Simulation summary

Compound  System  Functional  Density of states within about 0.4 eV of the Fermi level [states/eV per atom]
TiNiSnS3  2D form  HSE  0.190